Computed values

crystal & system & functional & remark & result \\
\hline
regular Si-O bond near the interface of nitrided SiO2 on 4H-SiC(11-20) & 0.7 Å into the amorphous SiO2 from interface 1, total charge 0, reaction: Si-O + HF → Si-F + H-O & r²SCAN + harmonic transition-state theory & one path at one site in one model; an end point may not be fully relaxed; only H's modes are counted, with one too many at the saddle; no tunnelling; not checked against measurements & forward H/D kinetic isotope effect at 125 °C 1.8; forward H/D kinetic isotope effect at 400 °C 1.4 \\
Ga dangling bond with two As and one O back-bond near the Al$_{2}$O$_{3}$/cation-terminated In$_{0.5}$Ga$_{0.5}$As(001) interface & 0.5 Å into the In0.5Ga0.5As from interface 1, the upper cation-terminated (001) face of In0.5Ga0.5As against Al2O3, total charge 0, reaction: Ga-H → bare Ga + H in a nearby bond & r²SCAN + harmonic transition-state theory & one path at one site in one model; the bonds that change differ from those named; only H's modes are counted; no tunnelling; not checked against measurements & forward H/D kinetic isotope effect at 125 °C 1.8; forward H/D kinetic isotope effect at 400 °C 1.6 \\
oxygen atom at a regular site near the amorphous SiO$_{2}$/amorphous InGaZnO$_{4}$ interface & 0.1 Å into the amorphous SiO2 from interface 2, total charge +1, reaction: O-H → H on another O, sought towards the channel's middle & r²SCAN + harmonic transition-state theory & one path at one site in one model; only H's modes are counted; no tunnelling; not checked against measurements & forward H/D kinetic isotope effect at 125 °C 2.5; forward H/D kinetic isotope effect at 400 °C 1.8; KIE (k$_{H}$/k$_{D}$) of the reverse reaction at 125 °C 3.5; KIE (k$_{H}$/k$_{D}$) of the reverse reaction at 400 °C 2.3 \\
an O vacancy near the interface of Hf0.5Zr0.5O2/SiO2 on Si(001) & 1.1 Å into the amorphous Hf0.5Zr0.5O2 from interface 2, the first interface of SiO2 with Hf0.5Zr0.5O2, total charge +1, reaction: H in the O vacancy → the vacancy + H on a nearby anion & r²SCAN + harmonic transition-state theory & one path at one site in one model; only H's modes are counted, with one too many at the saddle; no tunnelling; not checked against measurements & forward H/D kinetic isotope effect at 125 °C 0.6; forward H/D kinetic isotope effect at 400 °C 0.8; KIE (k$_{H}$/k$_{D}$) of the reverse reaction at 125 °C 1.8; KIE (k$_{H}$/k$_{D}$) of the reverse reaction at 400 °C 1.4 \\
SiO$_{2}$/Si$_{0.75}$Ge$_{0.25}$(110) interface with the Si$_{0.75}$Ge$_{0.25}$ strained to Si & Si dangling bond (backed by three Si, a centre of the Pb family) near the interface, 0.7 Å into the Si0.75Ge0.25 from interface 2, total charge +1, reaction: Si-H + H on an anion → bare Si + H2 & r²SCAN + harmonic transition-state theory & one path at one site in one model; the H2 is bound to the site; only H's modes are counted; no tunnelling; the same calculation in HSE06 missed its lab check & forward H/D kinetic isotope effect at 125 °C 3.6; forward H/D kinetic isotope effect at 400 °C 2.3 \\
Si dangling bond back-bonded to three Si atoms near the HfO$_{2}$/Si(001) interface & 0.6 Å into the Si from interface 1, the upper (001) face of Si against HfO2, total charge 0, reaction: Si-H → H in one of that atom's back bonds & r²SCAN + harmonic transition-state theory & one path at one site in one model; only H's modes are counted; no tunnelling; the same calculation in HSE06 missed its lab check & forward H/D kinetic isotope effect at 125 °C 1.8; forward H/D kinetic isotope effect at 400 °C 1.6 \\
O vacancy in the vicinity of the a-InGaZn$_{4}$O$_{7}$/a-Al$_{2}$O$_{3}$ interface & 1.4 Å into the amorphous InGaZn4O7 from interface 2, total charge +2, reaction: H in the O vacancy + H on a nearby anion → the vacancy + H2 & r²SCAN + harmonic transition-state theory & one path at one site in one model; only H's modes are counted; no tunnelling; not checked against measurements & forward H/D kinetic isotope effect at 125 °C 4.0; forward H/D kinetic isotope effect at 400 °C 2.4; KIE (k$_{H}$/k$_{D}$) of the reverse reaction at 125 °C 2.5; KIE (k$_{H}$/k$_{D}$) of the reverse reaction at 400 °C 2.2 \\
a Si dangling bond (backed by two Si and one O) near the interface of HfO2/SiO2 on Si(001) & 0.5 Å into the Si from interface 4, the lower (001) face of Si against SiO2, total charge 0, reaction: Si-H → bare Si + H on a nearby anion & r²SCAN + harmonic transition-state theory & one path at one site in one model; only H's modes are counted, with one too many at the saddle; no tunnelling; the same calculation in HSE06 missed its lab check & forward H/D kinetic isotope effect at 125 °C 1.3; forward H/D kinetic isotope effect at 400 °C 1.2 \\
Si$_{4}$O$_{5}$N$_{2}$ layer on Si(001) & Si dangling bond (backed by three Si, a model of the Pb1 centre) near the interface, 1.0 Å into the Si from interface 2, total charge -1, reaction: Si-H + H in a bond of the channel → bare Si + H2 & r²SCAN + harmonic transition-state theory & one path at one site in one model; the bonds that change differ from those named; only H's modes are counted; no tunnelling; the same calculation in HSE06 missed its lab check & forward H/D kinetic isotope effect at 125 °C 3.2; forward H/D kinetic isotope effect at 400 °C 2.1; KIE (k$_{H}$/k$_{D}$) of the reverse reaction at 125 °C 3.3; KIE (k$_{H}$/k$_{D}$) of the reverse reaction at 400 °C 2.5 \\
silicon dangling bond back-bonded to three silicon atoms near the interface of SiO$_{2}$ with Si(001) (model #3) & 0.8 Å into the Si from interface 2, total charge 0, reaction: Si• + H2 → Si-H + H & r²SCAN + harmonic transition-state theory & one path at one site in one model; a doubtful saddle; no saddle lies above both ends; only H's modes are counted; no tunnelling; the same calculation in HSE06 missed its lab check & forward H/D kinetic isotope effect at 125 °C 2.9; forward H/D kinetic isotope effect at 400 °C 1.9 \\
a Si dangling bond (backed by three N) near the interface of Si3N4 on the polar faces of GaN & 1.0 Å into the amorphous Si3N4 from interface 2, the N face, (000-1), of GaN against Si3N4, total charge +1, reaction: Si-H + H on an anion → bare Si + H2 & r²SCAN + harmonic transition-state theory & one path at one site in one model; the bonds that change differ from those named; only H's modes are counted, with one too many at the saddle; no tunnelling; not checked against measurements & forward H/D kinetic isotope effect at 125 °C 2.3; forward H/D kinetic isotope effect at 400 °C 1.4; KIE (k$_{H}$/k$_{D}$) of the reverse reaction at 125 °C 1.0; KIE (k$_{H}$/k$_{D}$) of the reverse reaction at 400 °C 1.1 \\
oxygen atom at a regular site near the amorphous Al$_{2}$O$_{3}$/amorphous In$_{3}$GaZn$_{2}$O$_{8}$ interface & 3.9 Å into the amorphous In3GaZn2O8 from interface 1, total charge +1, reaction: O-H → H on another O, sought towards the channel's middle & r²SCAN + harmonic transition-state theory & one path at one site in one model; may include a change elsewhere in the stack; only H's modes are counted, with one too many at the saddle; no tunnelling; not checked against measurements & forward H/D kinetic isotope effect at 125 °C 1.0; forward H/D kinetic isotope effect at 400 °C 1.0 \\